| formula | symmetry | case | method | remark | smallest-magnitude principal value of the ²⁹Si hyperfine tensor [MHz] | ²⁹Si hyperfine parameter A_2 (principal values ordered by magnitude) [MHz] | ²⁹Si HF tensor principal value A_ii (largest in magnitude) [MHz] |
|---|---|---|---|---|---|---|---|
| β-Si3N4 | P63/m | Ag on Si's site, charge -1, spin 1, about Cs symmetry, nucleus: Si with 4 N at 1.67 to 1.74 Å, 3.2 Å from the atom with the most spin | hybrid DFT (HSE06) | the isotropic part lacks core polarization | 3.75 | 6.47 | 6.94 |
| alpha-quartz silica | - | O-site S complexed with the Si vacancy, charge +1, spin 1/2, about C1 symmetry, nucleus: Si with 4 O at 1.59 to 1.66 Å, 2.91 Å from the atom with the most spin | hybrid DFT (HSE06) | this charge is never the stable one; the isotropic part lacks core polarization | -7.02 | -7.17 | -9.76 |
| silicon (Si) | - | substitutional Au dopant complexed with a substitutional Ga dopant, charge 0, spin 1, about C3v symmetry, nucleus: Si with 3 Si at 2.34 to 2.37 Å and 1 Ga at 2.39 Å, 4.01 Å from the atom with the most spin, mean of 3 alike | hybrid DFT (HSE06) | the ground state is unsure; the isotropic part lacks core polarization | -4.51 | -4.63 | -10.4 |
| 3C-SiC | F-43m | Al on Si's site next to a vacancy of C, 3C polytype, charge 0, spin 1/2, about Cs symmetry, nucleus: Si with 3 C at 1.86 to 1.91 Å, 3.22 Å from the atom with the most spin, mean of 2 alike | hybrid DFT (HSE06) | the isotropic part lacks core polarization | -75.0 | -77.2 | -107 |
| h-BN | P63/mmc | Si on B's site, at the measured lattice, charge 0, spin 1/2, about C3v symmetry, nucleus: Si with 3 N at 1.69 Å, part of the defect and with the most spin | hybrid DFT (HSE06) | the isotropic part lacks core polarization | -744 | -744 | -930 |
| α-alumina | - | Al-site Si complexed with Al-site Si, charge -1, spin 1/2, about C3 symmetry, nucleus: Si with 3 O at 1.79 Å and 1 Si at 2.15 Å, part of the defect and with the most spin | hybrid DFT (HSE06) | this charge is never the stable one; the isotropic part lacks core polarization | -1275 | -1275 | -1448 |
| sinoite (disilicon dinitride oxide) | - | Si-site Ni, charge 0, spin 2, about C1 symmetry, nucleus: Si with 1 O at 1.61 Å and 3 N at 1.71 to 1.76 Å, 3.1 Å from the atom with the most spin | hybrid DFT (HSE06) | the isotropic part lacks core polarization | 6.55 | 7.21 | 7.64 |
| zinc blende Si0.5Ge0.5 | - | interstitial Mn, an ordered alloy, charge 0, spin 3/2, about C3v symmetry, nucleus: Si with 4 Ge at 2.40 Å, 9.91 Å from the atom with the most spin, mean of 3 alike | hybrid DFT (HSE06) | the ground state is unsure; the isotropic part lacks core polarization | 3.53 | 3.56 | 3.81 |
| o-hafnium oxide | Pca21 | Hf-site Sc complexed with Hf-site Si, charge 0, spin 1/2, about C1 symmetry, nucleus: Si with 6 O at 1.77 to 1.87 Å, part of the defect, 1.77 Å from the atom with the most spin | hybrid DFT (HSE06) | a lower, rearranged state exists; the electron may be partly the host's own; the isotropic part lacks core polarization | 31.8 | 33.3 | 34.2 |
| HfSiO4 | I41/amd | Al on Si's site next to interstitial H, charge -1, spin 1/2, about C1 symmetry, nucleus: Si with 4 O at 1.63 to 1.64 Å, 1.95 Å from the atom with the most spin | hybrid DFT (HSE06) | this charge is never the stable one; the isotropic part lacks core polarization | 21.9 | 26.5 | 27.0 |
| zircon (ZrSiO4) | - | O-site F complexed with Zr-site La, charge +1, spin 1/2, about C1 symmetry, nucleus: Si with 4 O at 1.61 to 1.66 Å, 2.87 Å from the atom with the most spin | hybrid DFT (HSE06) | the defect's images may have set the spin's place; the isotropic part lacks core polarization | 12.0 | 13.5 | 13.9 |